Relaxed structures from a DFT study of these cases:
- an O vacancy with added N near the interface of orthorhombic HfO2(100) on amorphous SiO2
- an O vacancy near the interface of orthorhombic HfO2(100) on amorphous SiO2

They can include metastable forms and reference structures, such as a clean host or a free molecule. Learned potentials proposed many of the starting structures, and made any amorphous part.

A periodic cell (Hf50NO173Si37, charge +3), relaxed in r2SCAN:
261
Lattice="11.2608 0 0 0.0512 11.2991 0 0 0 25.829" pbc="T T T"
O 9.614 7.99 0.009
O 11.146 10.248 0.022
O 6.678 1.09 0.145
O 2.839 6.031 0.191
O 4.903 7.663 0.221
O 9.244 1.904 0.304
O 0.294 6.755 0.349
O 7.206 8.844 0.291
O 2.43 10.928 0.396
O 4.819 4.134 0.461
Hf 2.409 1.845 0.924
Hf 9.057 4.111 0.934
Hf 1.057 4.94 0.9
Hf 3.519 9.293 1.068
Hf 11.236 8.59 1.161
Hf 6.788 10.7 1.242
Hf 4.598 5.891 1.269
Hf 10.419 0.615 1.416
Hf 5.871 2.786 1.356
Hf 8.183 7.384 1.405
O 4.215 1.582 1.801
O 10.851 3.687 1.841
O 8.743 10.689 1.76
O 6.531 6.178 1.89
O 1.827 8.424 1.916
O 7.67 3.323 2.426
O 2.02 3.405 2.437
O 5.335 10.061 2.432
O 0.942 1.095 2.456
O 8.851 5.586 2.585
O 9.894 7.903 2.552
O 6.472 1.018 2.722
O 3.268 5.578 2.706
O 4.144 7.899 2.656
O 10.996 10.19 2.67
O 0.733 6.093 2.978
O 7.479 8.589 3.041
O 3.018 10.667 3.05
O 9.764 1.609 3.126
O 5.298 3.934 3.091
Hf 4.599 0.51 3.589
Hf 0.266 2.837 3.584
Hf 7.017 5.087 3.627
Hf 2.403 7.292 3.594
Hf 9.227 9.658 3.684
Hf 7.919 1.81 3.992
Hf 3.415 4.046 4.005
Hf 10.264 6.273 3.991
Hf 5.619 8.553 3.959
Hf 1.257 10.833 3.96
O 3.464 1.938 4.485
O 10.294 4.207 4.532
O 5.787 6.484 4.513
O 1.249 8.737 4.534
O 8.045 11.044 4.537
O 0.505 1.28 5.031
O 7.27 3.55 5.068
O 2.726 5.803 5.149
O 9.525 8.068 5.051
O 5.028 10.314 5.055
O 1.654 3.533 5.227
O 8.417 5.799 5.209
O 10.654 10.332 5.245
O 6.122 1.298 5.294
O 3.912 8.047 5.273
O 6.896 8.782 5.729
O 9.114 2.007 5.773
O 4.626 4.234 5.763
O 0.145 6.491 5.763
O 2.424 11.017 5.76
Hf 2.294 1.782 6.244
Hf 9.073 4.063 6.249
Hf 0.064 8.587 6.228
Hf 6.807 10.854 6.239
Hf 4.543 6.31 6.254
Hf 8.076 7.381 6.549
Hf 10.322 0.616 6.561
Hf 5.838 2.862 6.624
Hf 1.356 5.103 6.638
Hf 3.63 9.626 6.608
O 6.383 6.188 7.141
O 4.103 1.712 7.218
O 10.886 3.946 7.206
O 1.89 8.513 7.195
O 8.622 10.781 7.154
O 0.822 1.121 7.606
O 9.838 7.927 7.633
O 7.603 3.418 7.708
O 3.142 5.622 7.74
O 5.402 10.187 7.717
O 8.767 5.635 7.828
O 10.983 10.146 7.801
O 6.491 1.14 7.907
O 2.004 3.353 7.911
O 4.253 7.926 7.882
O 9.739 1.72 8.437
O 0.766 6.231 8.386
O 7.482 8.47 8.377
O 3.066 10.763 8.405
O 5.248 3.914 8.47
Hf 9.146 9.699 8.814
Hf 4.723 0.634 8.905
Hf 0.202 2.848 8.89
Hf 6.931 5.182 8.861
Hf 2.473 7.374 8.862
Hf 10.147 6.44 9.142
Hf 1.195 10.78 9.084
Hf 7.891 1.873 9.262
Hf 3.423 4.015 9.32
Hf 5.672 8.652 9.269
O 5.661 6.563 9.737
O 1.229 8.717 9.752
O 8.092 11.128 9.885
O 3.544 1.925 10.003
O 10.5 4.422 9.972
O 0.595 1.197 10.131
O 9.532 8.164 10.232
O 2.7 5.762 10.347
O 10.606 10.372 10.324
O 7.286 3.669 10.36
O 8.405 5.911 10.351
O 4.988 10.421 10.389
O 1.611 3.451 10.525
O 6.162 1.414 10.557
O 3.865 8.155 10.561
O 11.266 6.672 11.035
O 6.878 8.867 11.019
O 9.093 2.139 11.088
O 2.163 10.789 11.056
O 4.598 4.287 11.154
Hf 4.505 6.361 11.442
Hf 11.267 8.727 11.387
Hf 2.166 1.533 11.454
Hf 8.992 4.211 11.463
Hf 0.987 5.123 11.587
Hf 6.81 10.897 11.635
Hf 10.041 0.459 11.684
Hf 8.149 7.461 11.82
Hf 3.641 9.746 11.939
Hf 5.992 2.966 11.993
O 6.424 6.165 12.154
O 10.788 3.812 12.446
O 8.536 10.973 12.54
O 2.414 6.986 12.649
N 1.977 8.386 12.576
O 0.334 1.4 12.688
O 3.464 0.618 12.832
O 9.784 8.17 12.816
O 8.843 5.695 12.945
O 11.006 10.225 12.939
O 6.167 1.151 13.032
O 1.981 3.146 13.091
O 7.582 3.653 13.172
O 5.245 10.254 13.176
O 4.668 7.404 13.292
Si 0.348 2.836 13.423
O 4.583 2.982 13.438
Si 6.164 6.948 13.64
O 7.307 8.044 13.591
Si 4.844 0.495 13.742
O 0.872 5.415 13.659
O 2.422 9.148 13.734
Si 10.185 9.242 13.977
Si 3.261 3.478 14.133
Si 7.96 4.977 14.145
Si 2.181 6.157 14.152
O 3.373 5.085 14.257
O 6.58 5.724 14.637
O 0.125 8.496 14.783
O 11.124 2.769 14.901
O 9.117 9.629 15.108
Si 1.645 8.649 15.197
O 4.644 0.799 15.327
O 2.843 2.659 15.449
O 2.245 7.167 15.384
O 8.888 4.901 15.451
O 0.404 0.364 15.944
Si 11.053 1.83 16.22
Si 4.069 2 16.318
O 9.474 7.351 16.398
O 5.063 3.282 16.461
O 1.83 9.584 16.466
O 9.491 1.641 16.566
Si 9.185 8.941 16.61
Si 9.449 5.766 16.731
O 10.863 5.069 17.118
Si 0.607 10.506 17.086
O 7.481 3.167 17.24
O 10.498 9.65 17.292
O 0.581 2.642 17.362
O 7.796 9.18 17.427
Si 6.032 3.676 17.71
O 3.614 1.534 17.794
Si 8.651 2.24 17.82
O 6.083 5.24 18.145
O 8.611 5.582 18.073
Si 11.079 3.831 18.169
O 1.041 11.211 18.46
O 7.971 1.032 18.63
O 9.693 3.14 18.685
Si 7.078 8.945 18.902
O 5.537 2.802 18.971
Si 7.344 5.856 19.008
O 5.456 9.04 19.142
Si 4.22 1.92 19.282
O 7.373 7.425 19.315
O 0.718 4.289 19.392
O 1.252 6.894 19.681
O 10.025 0.017 19.81
Si 8.442 0.158 19.906
O 7.769 10.017 19.894
Si 0.35 10.927 19.914
O 4.658 0.572 20.03
O 0.487 9.347 20.097
O 3.281 2.723 20.345
O 7.484 5.093 20.414
Si 1.18 5.439 20.396
O 3.051 8.748 20.357
Si 1.527 8.229 20.567
Si 4.661 8.791 20.561
O 2.658 5.159 20.954
O 0.968 0.468 21.1
O 8.11 0.974 21.236
O 5.108 4.361 21.174
O 5.146 7.443 21.322
Si 3.59 3.941 21.41
Si 4.685 0.215 21.619
O 5.056 9.944 21.631
Si 6.598 4.647 21.689
O 0.178 5.511 21.669
O 1.098 7.922 22.106
O 3.273 0.486 22.307
O 7.26 3.306 22.274
O 5.777 1.105 22.407
Si 7.275 1.705 22.374
Si 1.699 0.685 22.511
O 6.473 5.798 22.828
Si 0.437 6.615 22.825
Si 5.428 7.038 22.867
O 3.409 3.683 23.009
O 1.403 2.157 23.122
O 4.051 6.707 23.645
O 1.26 10.904 23.635
O 10.33 6.779 23.666
O 6.133 8.245 23.722
O 8.064 1.397 23.763
O 1.572 6.189 23.886
Si 2.532 2.856 24.089
Si 2.786 6.956 24.65
O 3.323 1.745 24.945
Si 7.88 1.925 25.245
Si 10.111 6.437 25.243
O 2.594 8.482 25.171
Si 5.844 8.692 25.223
Si 1.14 11.083 25.215
O 1.877 3.58 25.457
O 10.605 4.774 25.483
O 7.389 3.425 25.621
O 5.172 10.114 25.632
O 0.582 1.25 25.756
O 8.573 5.891 25.812

A periodic cell (Hf50NO173Si37, charge +3), relaxed in r2SCAN:
261
Lattice="11.2608 0 0 0.0512 11.2991 0 0 0 25.829" pbc="T T T"
O 11.134 10.254 0.021
O 6.697 1.089 0.127
O 2.842 6.028 0.145
O 4.909 7.676 0.202
O 9.26 1.904 0.287
O 0.309 6.753 0.305
O 7.219 8.845 0.266
O 4.838 4.131 0.434
O 2.433 10.923 0.373
Hf 2.421 1.843 0.908
Hf 9.072 4.104 0.919
Hf 1.072 4.946 0.889
Hf 3.527 9.286 1.032
Hf 11.247 8.582 1.131
Hf 4.607 5.892 1.223
Hf 6.799 10.697 1.218
Hf 5.888 2.784 1.334
Hf 10.43 0.62 1.409
Hf 8.192 7.382 1.374
O 8.753 10.696 1.744
O 4.232 1.586 1.78
O 10.864 3.686 1.833
O 6.538 6.18 1.864
O 1.842 8.412 1.874
O 0.954 1.096 2.442
O 7.685 3.322 2.412
O 2.035 3.398 2.433
O 5.342 10.06 2.397
O 9.903 7.902 2.52
O 8.86 5.585 2.569
O 4.154 7.902 2.644
O 11.014 10.189 2.644
O 6.487 1.019 2.712
O 3.277 5.57 2.653
O 0.742 6.093 2.936
O 7.492 8.6 3.009
O 3.03 10.674 3.026
O 9.777 1.615 3.124
O 5.32 3.932 3.071
Hf 4.61 0.509 3.564
Hf 0.285 2.838 3.572
Hf 7.03 5.093 3.607
Hf 2.414 7.285 3.559
Hf 9.241 9.67 3.648
Hf 5.64 8.559 3.933
Hf 1.272 10.839 3.937
Hf 7.928 1.824 3.983
Hf 3.442 4.046 3.975
Hf 10.276 6.275 3.96
O 3.498 1.94 4.476
O 10.328 4.219 4.533
O 5.811 6.489 4.489
O 1.264 8.742 4.482
O 8.082 11.064 4.519
O 0.526 1.284 5.008
O 9.549 8.075 5.016
O 5.059 10.32 5.015
O 7.295 3.573 5.065
O 2.747 5.797 5.089
O 1.691 3.517 5.217
O 8.441 5.816 5.199
O 10.666 10.346 5.2
O 6.157 1.316 5.301
O 3.954 8.049 5.277
O 4.668 4.246 5.734
O 0.17 6.497 5.717
O 6.939 8.801 5.696
O 9.113 2.034 5.786
O 2.454 11.03 5.751
Hf 2.336 1.777 6.24
Hf 4.573 6.305 6.226
Hf 0.076 8.596 6.175
Hf 6.848 10.868 6.218
Hf 9.093 4.087 6.253
Hf 10.341 0.638 6.516
Hf 8.126 7.407 6.527
Hf 5.876 2.881 6.63
Hf 1.354 5.084 6.584
Hf 3.673 9.635 6.588
O 6.401 6.275 7.146
O 1.906 8.563 7.106
O 4.136 1.762 7.233
O 10.913 3.887 7.194
O 8.641 10.822 7.166
O 0.83 1.125 7.566
O 3.135 5.639 7.642
O 9.877 7.949 7.623
O 5.435 10.225 7.644
O 7.638 3.464 7.73
O 10.983 10.184 7.699
O 8.778 5.686 7.826
O 6.543 1.175 7.941
O 2.014 3.356 7.943
O 4.226 7.997 7.937
O 0.745 6.18 8.305
O 7.547 8.559 8.346
O 5.279 4.019 8.428
O 3.117 10.786 8.432
O 9.817 1.687 8.511
Hf 2.411 7.356 8.774
Hf 9.231 9.74 8.809
Hf 4.783 0.646 8.934
Hf 0.219 2.844 8.911
Hf 6.936 5.266 8.873
Hf 1.218 10.72 8.943
Hf 10.191 6.447 9.157
Hf 5.773 8.723 9.209
Hf 7.936 1.942 9.296
Hf 3.453 4.059 9.266
O 1.045 8.682 9.487
O 5.602 6.691 9.721
O 10.362 4.366 9.857
O 8.276 11.209 9.982
O 1.076 1.097 10.08
O 3.684 2.007 10.077
O 2.735 5.776 10.204
O 9.621 8.211 10.243
O 5.149 10.414 10.267
O 10.733 10.441 10.281
O 7.301 3.736 10.368
O 8.399 6 10.369
O 6.23 1.453 10.551
O 1.641 3.522 10.643
O 3.405 8.148 10.641
O 0.117 6.639 11.016
O 6.977 8.917 10.971
O 4.653 4.365 11.07
O 9.12 2.209 11.159
Hf 0.151 8.745 11.344
Hf 4.449 6.366 11.438
O 2.141 9.971 11.437
Hf 2.28 1.756 11.503
Hf 9.031 4.282 11.467
N 2.414 8.549 11.623
Hf 6.784 10.923 11.611
Hf 9.918 0.405 11.662
Hf 1.201 5.251 11.823
Hf 8.243 7.556 11.839
Hf 5.959 3.065 11.969
O 6.336 6.376 12.163
O 0.327 1.471 12.464
O 10.823 3.968 12.498
O 8.475 10.977 12.604
O 2.932 5.973 12.794
O 9.943 8.159 12.813
O 3.541 0.623 12.89
O 11.009 10.281 12.905
O 6.205 1.33 13.014
O 8.772 5.788 12.953
Hf 3.624 9.679 12.957
O 1.896 3.201 13.231
O 7.446 3.805 13.166
O 4.652 7.809 13.256
O 5.483 10.399 13.324
Si 0.26 2.806 13.361
O 4.443 3.138 13.429
Si 6.136 7.211 13.604
O 7.354 8.217 13.562
Si 4.982 0.644 13.801
O 0.781 5.79 13.773
Si 10.326 9.242 13.989
Si 7.824 5.119 14.13
Si 2.249 6.052 14.347
Si 3.163 3.388 14.356
O 6.478 5.961 14.608
O 2.712 9.753 14.603
O 0.339 8.605 14.748
O 10.982 2.542 14.792
O 2.981 4.808 15.065
O 9.195 9.582 15.077
O 2.475 7.295 15.332
O 4.878 0.795 15.401
O 8.71 4.931 15.449
O 2.837 2.255 15.452
Si 1.772 8.749 15.463
O 0.347 0.193 15.985
Si 11.014 1.688 16.173
Si 4.097 1.855 16.403
O 9.437 7.332 16.37
O 9.455 1.535 16.539
O 4.968 3.228 16.533
Si 9.068 8.908 16.577
Si 9.389 5.749 16.701
O 1.557 9.331 16.946
O 10.806 5.018 16.998
O 0.559 2.617 17.217
O 7.441 3.056 17.236
Si 0.391 10.432 17.246
O 7.614 9.086 17.306
O 10.225 9.672 17.428
Si 6.012 3.603 17.73
Si 8.649 2.158 17.795
O 3.675 1.373 17.881
Si 11.064 3.791 18.053
O 6.086 5.168 18.132
O 8.62 5.549 18.086
O 0.621 0.073 18.52
O 8.052 0.93 18.628
O 9.701 3.087 18.613
Si 6.973 8.878 18.822
O 5.557 2.746 19.016
Si 7.331 5.801 18.999
O 5.365 8.998 19.119
O 0.695 4.285 19.276
O 7.294 7.373 19.262
Si 4.26 1.848 19.353
O 1.224 6.878 19.637
O 7.687 9.928 19.809
Si 8.336 0.065 19.955
O 0.528 9.364 20.019
Si 0.227 10.933 20.019
O 4.739 0.548 20.148
O 9.939 11.174 20.23
Si 1.139 5.409 20.321
O 3.286 2.666 20.371
O 7.475 5.054 20.416
O 3.034 8.697 20.398
Si 1.499 8.208 20.529
Si 4.639 8.752 20.572
O 2.608 5.109 20.896
O 0.95 0.486 21.121
O 5.067 4.396 21.138
O 7.795 0.906 21.192
O 5.162 7.403 21.305
Si 3.565 3.929 21.388
O 0.15 5.476 21.61
Si 4.674 0.151 21.723
Si 6.559 4.625 21.677
O 5.046 9.88 21.669
O 1.01 7.913 22.052
O 3.231 0.401 22.337
O 7.147 3.26 22.282
Si 7.159 1.665 22.422
Si 1.673 0.674 22.53
O 5.684 1.039 22.623
O 6.466 5.765 22.829
Si 0.407 6.583 22.769
Si 5.437 7.017 22.852
O 3.403 3.694 22.995
O 1.409 2.153 23.134
O 4.053 6.707 23.624
O 10.31 6.729 23.631
O 1.204 10.894 23.636
O 8.084 1.397 23.739
O 6.155 8.219 23.705
O 1.566 6.192 23.823
Si 2.545 2.859 24.083
Si 2.771 6.954 24.605
O 3.342 1.749 24.935
O 2.593 8.48 25.134
Si 7.899 1.922 25.224
Si 10.118 6.422 25.215
Si 5.857 8.693 25.194
Si 1.129 11.082 25.213
O 1.892 3.577 25.455
O 10.619 4.763 25.474
O 7.406 3.421 25.603
O 5.187 10.118 25.596
O 0.589 1.253 25.753
O 8.584 5.88 25.796
O 9.626 7.979 25.804

A periodic cell (Hf50NO173Si37, charge +4, net moment 1 μB), relaxed in r2SCAN:
261
Lattice="11.2608 0 0 0.0512 11.2991 0 0 0 25.829" pbc="T T T"
O 9.613 7.992 -0.002
O 11.134 10.24 0.023
O 2.797 6.018 0.081
O 6.685 1.102 0.151
O 4.692 7.792 0.227
O 9.243 1.915 0.312
O 0.293 6.742 0.315
O 7.118 8.824 0.308
O 2.424 10.864 0.366
O 4.815 4.194 0.473
Hf 2.408 1.847 0.944
Hf 9.038 4.118 0.939
Hf 1.022 4.922 0.916
Hf 4.563 5.975 1.23
Hf 11.252 8.575 1.153
Hf 5.855 2.817 1.349
Hf 3.619 9.505 1.347
Hf 6.813 10.728 1.254
Hf 10.425 0.616 1.415
Hf 8.172 7.398 1.393
O 8.756 10.685 1.744
O 4.221 1.579 1.818
O 1.914 8.418 1.783
O 10.835 3.695 1.856
O 6.487 6.219 1.871
O 7.66 3.337 2.424
O 2.007 3.41 2.447
O 0.954 1.091 2.464
O 9.895 7.911 2.539
O 5.36 10.094 2.481
O 3.243 5.591 2.641
O 8.821 5.608 2.582
O 6.488 1.037 2.724
O 4.161 7.924 2.735
O 11.014 10.186 2.664
O 0.722 6.131 2.946
O 7.489 8.603 3.047
O 9.77 1.607 3.125
O 5.295 3.925 3.105
O 3.043 10.68 3.051
Hf 0.262 2.845 3.602
Hf 7.004 5.099 3.627
Hf 2.396 7.29 3.596
Hf 4.658 0.571 3.655
Hf 9.239 9.665 3.687
Hf 7.935 1.829 3.999
Hf 3.415 4.066 3.992
Hf 10.251 6.289 3.989
Hf 5.657 8.552 4.019
Hf 1.244 10.857 3.983
O 3.463 1.964 4.484
O 10.296 4.224 4.526
O 5.802 6.494 4.527
O 1.26 8.751 4.494
O 8.052 11.056 4.535
O 0.505 1.295 5.037
O 9.533 8.082 5.046
O 7.273 3.568 5.066
O 2.737 5.817 5.111
O 5.038 10.331 5.071
O 1.659 3.547 5.226
O 8.426 5.812 5.21
O 10.679 10.344 5.239
O 6.115 1.314 5.282
O 3.932 8.056 5.313
O 0.165 6.509 5.737
O 6.914 8.799 5.749
O 2.437 11.031 5.749
O 9.118 2.019 5.772
O 4.621 4.245 5.759
Hf 0.074 8.595 6.231
Hf 2.299 1.8 6.26
Hf 9.073 4.077 6.259
Hf 4.547 6.316 6.277
Hf 6.818 10.873 6.258
Hf 10.324 0.627 6.577
Hf 5.835 2.884 6.635
Hf 1.355 5.113 6.636
Hf 8.089 7.385 6.567
Hf 3.637 9.639 6.627
O 6.39 6.2 7.145
O 4.112 1.72 7.216
O 10.893 3.958 7.197
O 1.893 8.527 7.187
O 8.634 10.786 7.155
O 0.829 1.127 7.601
O 9.855 7.931 7.628
O 7.607 3.429 7.707
O 3.136 5.634 7.723
O 5.416 10.194 7.725
O 8.772 5.646 7.83
O 10.988 10.155 7.8
O 6.499 1.15 7.899
O 2.008 3.362 7.911
O 4.253 7.936 7.9
O 9.746 1.73 8.43
O 0.767 6.238 8.376
O 7.496 8.471 8.384
O 3.073 10.776 8.405
O 5.248 3.928 8.464
Hf 9.155 9.701 8.825
Hf 4.734 0.639 8.917
Hf 0.207 2.859 8.899
Hf 6.938 5.192 8.874
Hf 2.476 7.378 8.871
Hf 1.202 10.782 9.09
Hf 10.157 6.44 9.152
Hf 7.899 1.879 9.268
Hf 3.425 4.016 9.332
Hf 5.681 8.655 9.282
O 5.665 6.567 9.738
O 1.231 8.719 9.749
O 8.104 11.135 9.886
O 3.551 1.934 10.004
O 10.491 4.421 9.96
O 0.609 1.203 10.119
O 9.544 8.165 10.235
O 2.705 5.769 10.338
O 10.616 10.374 10.328
O 7.289 3.672 10.357
O 8.409 5.916 10.356
O 4.992 10.424 10.392
O 1.614 3.461 10.533
O 6.167 1.415 10.55
O 3.869 8.159 10.565
O 11.277 6.668 11.039
O 6.888 8.872 11.02
O 9.098 2.141 11.087
O 2.166 10.785 11.057
O 4.6 4.292 11.154
Hf 4.507 6.367 11.447
Hf 11.277 8.729 11.396
Hf 2.171 1.53 11.46
Hf 8.995 4.215 11.468
Hf 1.003 5.13 11.611
Hf 6.811 10.897 11.644
Hf 10.038 0.455 11.688
Hf 8.156 7.466 11.831
Hf 5.991 2.964 11.994
Hf 3.646 9.743 11.954
O 6.424 6.181 12.154
O 10.794 3.818 12.444
O 8.537 10.972 12.545
N 1.982 8.378 12.581
O 0.339 1.4 12.669
O 2.414 6.971 12.652
O 3.465 0.607 12.834
O 9.797 8.168 12.82
O 8.839 5.697 12.949
O 11.013 10.224 12.943
O 6.169 1.153 13.03
O 1.979 3.14 13.099
O 7.572 3.659 13.164
O 5.255 10.257 13.18
O 4.669 7.429 13.285
Si 0.345 2.829 13.42
O 4.575 2.964 13.428
Si 6.162 6.965 13.642
O 7.312 8.055 13.595
Si 4.847 0.499 13.747
O 0.88 5.406 13.681
O 2.429 9.134 13.738
Si 10.2 9.237 13.986
Si 3.264 3.472 14.136
Si 7.945 4.98 14.145
O 3.391 5.08 14.242
Si 2.193 6.148 14.164
O 6.568 5.734 14.633
O 0.14 8.484 14.785
O 11.095 2.72 14.884
O 9.136 9.631 15.115
Si 1.658 8.636 15.209
O 4.644 0.8 15.331
O 2.266 7.157 15.393
O 2.849 2.664 15.457
O 8.865 4.884 15.45
O 0.395 0.32 15.965
Si 11.039 1.789 16.211
Si 4.075 2.003 16.326
O 9.461 7.337 16.373
O 5.079 3.276 16.461
O 1.843 9.561 16.482
O 9.482 1.613 16.573
Si 9.188 8.926 16.61
Si 9.446 5.755 16.718
O 10.865 5.051 17.073
Si 0.611 10.466 17.11
O 0.588 2.611 17.328
O 7.493 3.165 17.258
O 10.506 9.604 17.314
O 7.799 9.178 17.422
Si 6.042 3.68 17.712
O 3.619 1.546 17.806
Si 8.662 2.235 17.83
Si 11.101 3.816 18.121
O 6.097 5.249 18.125
O 8.635 5.585 18.079
O 1.051 11.136 18.499
O 7.982 1.036 18.652
O 9.723 3.137 18.674
Si 7.081 8.948 18.894
O 5.537 2.828 18.985
Si 7.354 5.861 18.995
O 5.457 9.055 19.131
Si 4.225 1.936 19.291
O 0.793 4.289 19.298
O 7.369 7.427 19.308
O 1.298 6.907 19.665
O 10.079 11.287 19.83
Si 8.446 0.15 19.919
O 7.766 10.014 19.897
O 4.661 0.587 20.039
Si 0.352 10.9 19.955
O 0.489 9.334 20.247
Si 1.166 5.434 20.335
O 3.292 2.733 20.367
O 7.479 5.09 20.4
O 3.064 8.761 20.393
Si 1.559 8.204 20.611
Si 4.679 8.814 20.554
O 2.587 5.135 21.024
O 0.968 0.494 21.108
O 8.111 0.968 21.249
O 5.084 4.427 21.199
O 5.173 7.462 21.306
Si 3.58 3.948 21.435
O 0.043 5.509 21.513
Si 4.692 0.226 21.624
O 5.079 9.958 21.632
Si 6.597 4.663 21.679
O 1.183 7.784 22.152
O 3.278 0.475 22.322
O 7.24 3.315 22.267
O 5.776 1.115 22.424
Si 7.273 1.714 22.373
Si 1.705 0.684 22.515
O 6.516 5.829 22.819
Si 0.382 6.482 22.753
Si 5.436 7.033 22.837
O 3.439 3.655 23.038
O 1.411 2.146 23.154
O 4.033 6.594 23.539
O 10.329 6.734 23.65
O 1.263 10.889 23.635
O 1.51 5.832 23.732
O 8.068 1.419 23.765
O 6.009 8.256 23.764
Si 2.545 2.84 24.111
Si 2.698 6.672 24.426
O 2.265 8.236 24.84
O 3.336 1.735 24.979
Si 7.882 1.938 25.245
Si 10.099 6.43 25.233
Si 1.127 11.074 25.213
Si 5.734 8.742 25.256
O 1.887 3.561 25.493
O 10.586 4.76 25.492
O 7.378 3.436 25.625
O 5.135 10.19 25.703
O 0.591 1.24 25.768
O 8.562 5.897 25.81
